Computed values

According to ωB97X-D3(BJ), the gas-phase silylation Pt(CH$_3$)$_2$(1,5-C8H12) + Si$_2$Cl$_6$ → Pt(SiCl$_3$)(CH$_3$)(1,5-C8H12) + SiCl$_3$CH$_3$ (cod: 1,5-cyclooctadiene) has a ΔS$_{TS}$ (298 K, 1 bar, singlet, step 1 of 2, vs. separated reactants) of -215.5 J/(mol K) and a ΔE$_{ZPE}$ (separated reactants → transition state of singlet step 1 of 2) of 10.0 kJ/mol. At the ωB97X-D3(BJ) level, the gas-phase oxidative addition Rh(EtCp) + PH3 → RhH(EtCp)(PH2) shows a S(TS) − S(reactants) at 298 K and 1 bar, triplet path, step 2 of 2, reactants at infinite separation of -152.0 J/(mol K) and a zero-point vibrational energy contribution to the TS enthalpy for step 2 of 2 relative to the separated reactants, triplet path of 1.7 kJ/mol.